{"formula": "TiVRuC", "sg": "P-3m1", "xc": "PBEsol", "atomic volume [Å³/atom]": 11.7}